trigonal InGa2Al3N6 in P3m1, trigonal (-1.5% (0001) biaxial strain) was studied in PBEsol, where its lattice constant a equals 3.150 Å, its unit-cell edge length c equals 15.78 Å, its D_calc equals 5.133 g/cm^3, its avg. NN distance rNN equals 1.915 Å, its smallest first-neighbour distance of indium equals 2.058 Å and its longest In–X distance (X = first-shell neighbor) equals 2.165 Å. tetragonal lithium iron(III) oxide in I41/amd, tetragonal was studied in PBEsol, where its lattice constant a equals 3.988 Å, its unit-cell edge length c equals 8.126 Å, its D_calc equals 4.870 g/cm^3 and its avg. NN distance rNN equals 1.953 Å. Experiment gives it a = 4.049, c = 8.742 Å (tetragonal). Experiment gives LiFeO2 (cubic, Fm-3m) a density of 4.368 g/cm³ (single crystal).